Ca2Au2Ga (C2/m, no. 12) / HSE12s / density of states within about 0.4 eV of the Fermi energy 0.386 states/eV per atom
IrRh3 (I4/mmm) / PBEsol / ab-plane electron-phonon resistivity at 300 K 5.549 micro-ohm cm / ρ_c (phonon-limited, 300 K) 6.185 micro-ohm cm / electron-phonon coupling constant λ 0.373 / average distance an electron travels between collisions at 300 K 7.660 nm
Li2ThBr2I4 (C2/m, no. 12) / PBEsol / cell volume per atom 39.9 Å³ per atom
Zn2MnI6 (P-31m, no. 162) / rVV10 / isotropic shear modulus μ (Hill approximation) 9.43 GPa / E_Hill 24.83 GPa / c11 49.05 GPa / c12 23.01 GPa / c13 10.38 GPa / c33 28.91 GPa
Ti5WSb2 (P-4m2, no. 115) / HSE06 / ΔH_f -0.33 eV atom⁻¹
GaAlB2N4 (R3m, no. 160) / LAK / ΔH_f -0.81 eV atom⁻¹
Ta (Im-3m), +2% uniaxial strain along [001] / PBEsol / ab-plane electron-phonon resistivity at 300 K 12.74 micro-ohm cm / ρ_c (phonon-limited, 300 K) 13.46 micro-ohm cm / electron-phonon coupling constant λ 0.963 / average distance an electron travels between collisions at 300 K 3.567 nm [measured: unstrained Ta (Im-3m): resistivity = 13.5 μΩ cm (bulk), electron–phonon coupling constant = 0.65 (empirical value); unstrained Ta (bcc, Im-3m): resistivity = 12.5 μΩ cm (293 K)]
InAl2P2As (P3m1) / PET-MAD-S 1.6+D3(BJ) (machine-learned potential) / cell volume per atom 22.7 Å³ per atom
Ga2AlP3 (I-4m2, no. 119), +1% biaxial strain parallel to (001) / GFN1-xTB (tight binding) / strain energy 1.392 meV/atom / half-trace of the in-plane stress tensor (compression negative) 1.012 GPa
K3BiTe4 (I-43m, no. 217) / PET-OMat-S (machine-learned potential) / ΔH_f -0.62 eV atom⁻¹
Al5PAsSb3 (R3m, no. 160) / PBEsol / ΔH_f -0.22 eV atom⁻¹
niobium monosulfide (P-6m2, no. 187) / PBEsol (remark: doubtful) / ab-plane electron-phonon resistivity at 300 K 20.13 micro-ohm cm / ρ_c (phonon-limited, 300 K) 11.27 micro-ohm cm / electron-phonon coupling constant λ 0.553